{"formula": "gas-phase dissociative ionization e⁻ + BMe2(SiCl3) → BMe(SiCl3)⁺ + CH3 + 2 e⁻", "xc": "r²SCAN-D4//ωB97X-D3(BJ)", "remark": "not checked against measurements", "thermodynamic threshold energy at 0 K [eV]": 11.12}
{"formula": "reduced-density amorphous InGaZnO₄ (ρ = 5.53 g cm⁻³)", "case": "metal with a share of the trapped electrons at an O vacancy holding one H (charge -1; with two electrons trapped on metals)", "xc": "r²SCAN ΔSCF", "remark": "not checked against measurements; a learned potential made the glass; without the cell's charged background, about 0.2 eV higher per unit of positive charge; some sites may ionize in a larger cell; some sites aren't minima in HSE06; some sites include a lasting rearrangement of the glass; most sites are probably less stable than at charge +1", "mean shift in In 3d core-electron binding energy (ΔCEBE) across 26 sites where the atom is indium, measured from that element's average in the defect-free film [eV]": -0.40, "In 3d XPS binding-energy shift from the element's average in the defect-free film (lowest of 26 sites occupied by In) [eV]": -1.20, "maximum ΔE_B(In 3d) over 26 In-occupied sites, referenced to the mean for In in the defect-free film [eV]": 0.07, "In 3d BE shift vs. the defect-free film's In mean (average of the 10 sites with 3 O as bonded neighbors) [eV]": -0.36, "In 3d BE shift vs. the defect-free film's In mean (average of the 11 sites with 4 O as bonded neighbors) [eV]": -0.44, "mean shift in Zn 2p core-electron binding energy (ΔCEBE) across 10 sites where the atom is zinc, measured from that element's average in the defect-free film [eV]": 0.07}
{"formula": "AlN (wurtzite), B content 8.33% of cation sites", "case": "film orientation (0001), 0% biaxial strain, Al₄₄B₄N₄₈ simulation cell, one quasi-random structure", "xc": "PBEsol", "remark": "not checked against measurements", "c-axis longitudinal speed of sound under open-circuit conditions [km/s]": 10.94}
{"formula": "Ru/GaS monolayer with one upper-face S monovacancy (one Ru atom, no substrate)", "case": "at its most stable site", "xc": "r²SCAN+rVV10", "z (mid-plane of the sheet = 0) [angstrom]": 0.08, "Bader charge of Ru [e]": -0.73, "Hirshfeld spin moment of Ru [Bohr magnetons]": 0.00, "total spin moment of the cell [Bohr magnetons]": 0, "minimum Ru–Ga separation [angstrom]": 2.37, "minimum Ru–S separation [angstrom]": 2.51}
{"formula": "brookite TiO2 with 2 Al for Ti and 2 Sb for Ti in 8 formula units", "case": "lowest-energy arrangement identified, zero stress, space group P-1", "xc": "r²SCAN+rVV10", "remark": "not checked against measurements; the brookite cell's phonons weren't tested", "average bond length at the Ti sites [angstrom]": 1.948, "effective coordination number of Ti": 5.9, "average bond length at the Sb sites [angstrom]": 1.977, "effective coordination number of Sb": 6, "average bond length at the Al sites [angstrom]": 1.906, "effective coordination number of Al": 5.9}
{"formula": "SiO₂/4H-SiC (polar faces)", "case": "Si on C's site (charge +1; spin moment 1 μB; 1.2 Å into the 4H-SiC from the interface at the Si face (0001) of 4H-SiC; nearest its centre are Si at 0.0 Å, Si at 2.2 Å and Si at 2.2 Å) in a stack", "xc": "PBEsol on HSE06 geometries", "remark": "atoms' shifts narrowly missed their lab check; one small model of the interface", "initial-state Si 2p BE shift due to the defect for the atom with the lower of 2 distinct values 2.2 Å from its center [eV]": -0.02, "defect-induced Si 2p XPS binding energy shift in the initial-state approximation for the one atom of the higher-valued of 2 types located 2.2 Å from the center of the defect [eV]": 0.21, "initial-state Si 2p BE shift due to the defect for the atom with the lower of 2 distinct values 2.3 Å from its center [eV]": 0.08, "defect-induced Si 2p XPS binding energy shift in the initial-state approximation for the one atom of the higher-valued of 2 types located 2.3 Å from the center of the defect [eV]": 0.54, "initial-state O 1s binding energy shift due to the defect, for a single atom 2.9 Å from the defect centre [eV]": 0.77, "change in C 1s binding energy on introducing the defect (initial-state model, 2-atom average for the lower-valued of 2 kinds of site 3.1 Å from the defect centre) [eV]": 0.46}
{"formula": "surface reaction SiI₃N(C(CH₃)(NCH(CH₃)₂))(CH(CH₃)₂)(ads) → iPr-amd(ads) + SiI₃(ads) on NiSi₂(111) with Si termination", "case": "iPr-amd: N,N'-diisopropylacetamidinate", "xc": "r²SCAN+rVV10//rev-vdW-DF2", "remark": "not checked against measurements; a lower, chelated state may have been missed", "reaction energy with each species adsorbed separately [eV]": -1.95}
{"formula": "gas-phase protolysis Ir(EtCp)(chd) + CH3OH → Ir(CH3O)(chd) + EtCpH", "case": "EtCpH: 1-ethylcyclopentadiene, chd: 1,3-cyclohexadiene", "xc": "transition-state theory with Eckart tunneling on r²SCAN-D4//ωB97X-D3(BJ)", "remark": "the same calculation in ωB97M-V missed its lab check on rates; part of the path wasn't followed, so the barrier may be higher", "log10 rate constant (cm3 molecule-1 s-1, 100 °C, high-P limit)": -29.8, "log10 rate constant (cm3 molecule-1 s-1, 200 °C, high-P limit)": -26.6, "log10 rate constant (cm3 molecule-1 s-1, 300 °C, high-P limit)": -24.4, "log10 rate constant (cm3 molecule-1 s-1, 400 °C, high-P limit)": -22.9}
{"formula": "gallium monophosphide", "sg": "F-43m, no. 216", "case": "tensile loading in the [100] direction, uniaxial stress state", "xc": "r2SCAN", "transverse strain perpendicular to the loading direction and to [010] at 15% tensile strain [%]": -3.2, "transverse strain perpendicular to the loading direction and to [010] at 17.5% tensile strain [%]": -3.5, "transverse strain perpendicular to the loading direction and to [010] at 20% tensile strain [%]": -3.7, "transverse strain perpendicular to the loading direction and to [010] at 22.5% tensile strain [%]": -3.9, "transverse strain perpendicular to the loading direction and to [010] at 25% tensile strain [%]": -4.0, "transverse strain perpendicular to the loading direction and to [010] at 27.5% tensile strain [%]": -4.2}
{"formula": "Hf/Ru(0001) (single adatom)", "xc": "transition-state theory on r²SCAN+rVV10", "remark": "this method missed its lab check on barriers; the program warned about an electronic state", "jump rate per path along the easiest diffusion direction at 25 °C [s⁻¹]": 290000, "jump rate per path along the easiest diffusion direction at 100 °C [s⁻¹]": 6.7e+06, "jump rate per path along the easiest diffusion direction at 250 °C [s⁻¹]": 2.4e+08, "jump rate per path along the easiest diffusion direction at 400 °C [s⁻¹]": 1.8e+09}
{"formula": "SiMe3(OMe) adsorbed on fluorinated α-Al2O3(0001), with 15.3 bridging F per nm²", "case": "not dissociated, surface concentration 0.73E14 cm-2", "xc": "r²SCAN+rVV10", "net atoms-in-molecules (Bader) charge on the adsorbate [e]": 0.03, "vacuum level shift ΔE_vac due to adsorption [eV]": -0.21}
{"formula": "amorphous TiO2 with 4.1 OH per nm²", "case": "reaction O-H* + Hf(NMe2)4 → O-Hf(NMe2)3* + HNMe2 (Hf(NMe2)4 = tetrakis(dimethylamido)hafnium), 1.46 nm² cell", "xc": "r²SCAN+rVV10", "remark": "not checked against measurements; one patch of a glass that a learned potential made", "ΔE, separated reactants → adsorbed products [eV]": -3.38, "energy of the separated products relative to the separated reactants [eV]": -1.97, "energy cost of desorbing the volatile by-product [eV]": 1.40}
{"formula": "a-Si₃N₄ with an areal density of 4.3 per nm² for NH₂ and 4.3 per nm² for NH", "case": "reaction N-H* + Ru(EtCp)2 → N-Ru(EtCp)* + EtCpH (Ru(EtCp)2 = bis(ethylcyclopentadienyl)ruthenium) at a full inhibitor layer of acetic acid (bound by AcOH + NH2* → C2H3O2* + NH3; 4.3 per nm²), less one molecule per cell,, slab cell with a surface area of 1.16 nm²", "xc": "rev-vdW-DF2//r²SCAN+rVV10", "remark": "not checked against measurements; a spectator ligand has slipped on or left its metal; an unconfirmed saddle; its edge-sharing tetrahedra may be unusually reactive; one patch of a glass that a learned potential made; the slab has a lower form", "transition-state energy relative to the separated reactants [eV]": 2.26, "activation barrier from the adsorbed state [eV]": 3.07, "ΔE_TS, inhibited minus uninhibited surface, each at its best site [eV]": 0.64}
{"formula": "quartz (silicon(IV) oxide)", "sg": "P3₂21, no. 154", "case": "P_O defect, net spin moment: 0 μB for charge +5, 1 μB for charge +4", "xc": "HISS", "remark": "it has rearranged away from the named sites; an unsure charge correction; such values missed their lab check", "structural relaxation energy of the q = +5 state from the atomic positions of the q = +4 state [eV]": 1.88, "structural relaxation energy of the q = +4 state from the atomic positions of the q = +5 state [eV]": 3.23}
{"formula": "atomic zinc overlayer on the tungsten (110) surface", "case": "lateral cell area: 1.14 nm²", "xc": "rev-vdW-DF2", "remark": "lies above a mixture of thinner and denser layers in rev-vdW-DF2", "Φ at 10.5 adsorbates per nm² [eV]": 4.48, "average QTAIM (Bader) charge per adsorbate at 10.5 nm⁻² [e]": -0.06, "Φ at 16.7 adsorbates per nm² [eV]": 4.66, "average QTAIM (Bader) charge per adsorbate at 16.7 nm⁻² [e]": -0.04}
{"formula": "H-capped (001) face of silicon with 2×1 periodicity", "case": "band of the bend of SiH bonded to B and two Si (mixed with the rock of BH2 bonded to two Si; the higher in wavenumber of 2 such; one mode per cell) at the reacting site after the step BH3(g) + H* → BH2* + H2(g) (at a surface Si atom), A_cell = 2.4 nm²", "xc": "PBEsol", "remark": "the product may have lower forms", "ν̃_harm [cm⁻¹]": 592}
{"formula": "freestanding (001)-oriented monoclinic Hf₀.₅Zr₀.₅O₂ (P21/c) thin film with a thickness of 4 cation layers", "case": "clean slab, Hf planes alternating with Zr planes, in-plane lattice optimized, areas referred to the as-cut slab", "xc": "r²SCAN+rVV10", "remark": "not checked against measurements; the film left that phase as it relaxed, and what it became depends on the search", "bond length averaged over cation layer 1 as counted from each of the two surfaces [angstrom]": 2.066, "bond length averaged over cation layer 2 as counted from each of the two surfaces [angstrom]": 2.109}
{"formula": "gas-phase reaction SiH3(NHiPr) → SiH2 + iPrNH2", "xc": "PBE0-D3(BJ)", "modulus of the imaginary harmonic frequency of the transition structure [cm⁻¹]": 1557, "Si-H distance of the breaking bond at the TS [angstrom]": 1.621, "Si-N distance of the breaking bond at the TS [angstrom]": 1.863, "R_TS(N-H) for bond formation [angstrom]": 1.377}
{"formula": "clean Mo(110)", "case": "reaction [C6H17N2Si]* + Mo(NMe2)4 → NMe2* + [C6H17N2Si]Mo(NMe2)3* (Mo(NMe2)4 = tetrakis(dimethylamido)molybdenum) at a full inhibitor layer of bis(dimethylamino)dimethylsilane (bound by SiMe2(NMe2)2 → SiC6H17N2* + ½ H2; 2.0 per nm²), 1.54 nm² supercell, gas pressure 10 Pa", "xc": "transition-state theory on optB88-vdW//r²SCAN+rVV10", "remark": "not checked against measurements; a structure isn't fully relaxed; from a constrained structure, not a true saddle; its electronic state is in doubt; with estimated vibrations", "log10 of the forward rate constant from the adsorbed state (s⁻¹) at 250 °C": -25.4}
{"formula": "Ru/a-W₂N/Ru junction with an approximately 10 Å film of melt-quenched W₂N between hcp Ru(0001) slabs", "case": "lowest-energy structure of 3 small-cell samples, stack written from bottom to top, close-packed directions parallel", "xc": "RPBE", "remark": "the same calculation in r2SCAN missed its lab check; a learned potential made the glass", "W_sep (rigid) at the weakest rigid cut [J/m2]": 4.23, "relaxed W_sep, weakest rigid-cut plane [J/m2]": 3.70, "rigid-cut work of separation, lower Ru/W₂N [J/m2]": 4.23, "rigid W_sep of the interface between W₂N and upper Ru [J/m2]": 4.77}
{"formula": "*CH₃N(C)CH₂CH(CH₂)O → *CH₃N(C)CH₂CHCH₂ + *O over Ni(111)", "xc": "rev-vdW-DF2", "length of the breaking C-O bond in the transition state [angstrom]": 1.94, "magnitude of the TS imaginary frequency with the slab atoms held fixed [cm⁻¹]": 420, "transition-state net Bader charge of the adsorbate [e]": -0.97, "E_ZPE(TS) − E_ZPE(IS) [eV]": -0.06}
{"formula": "elemental tantalum", "sg": "Im-3m, no. 229", "case": "chlorine diffusing interstitially, rate-limiting transition state for 3D diffusion, Cl adjacent to 8 Ta", "xc": "r2SCAN", "remark": "rough, from a coarse k-mesh", "defect relaxation volume [Å³]": 20.8}
{"formula": "O-doped wurtzite Al₀.₇₅Sc₀.₂₅N with O on 6.25% of anion sites and charge-compensating vacancies on 2.08% of cation sites", "case": "film orientation (0001), -3% biaxial strain, Al₃₅Sc₁₂N₄₅O₃ simulation cell, one quasi-random structure", "xc": "PBEsol", "remark": "not checked against measurements", "c-axis longitudinal speed of sound under open-circuit conditions [km/s]": 9.67}
{"formula": "tantalum(III) nitride", "sg": "P-6m2, no. 187", "case": "freestanding [0001]-oriented nanowire, 1.07 nm in diameter,, wire stoichiometry Ta₁₂N₁₂, 24 atoms in the 1D unit cell, temperature 300 K, axial current flow", "xc": "PBEsol on rescaled r²SCAN geometries", "remark": "not checked against measurements; functionals differ widely on its moments", "ballistic Landauer conductance [G₀]": 8.24, "area-normalized ballistic conductance [×10¹⁵ S/m²]": 0.719, "Sharvin conductance per unit area relative to the bulk value": 22.5, "conductivity ratio σ/σ_bulk assuming equal, constant relaxation times": 26.3}